Compound  Symmetry  Method  Remark  E_f [eV atom⁻¹]
tetragonal WCo6  No. 139  r2SCAN  -  0.08
tetragonal Mn2FeCoP4  No. 82  SevenNet-0 (machine-learned potential)  doubtful: it relaxed to a cell whose proportions differ from the given one's by over 8%  -0.05